hexagonal WRh$_5$ [P$\bar{6}$2m] / DFT (PBEsol) / compression modulus: 311 GPa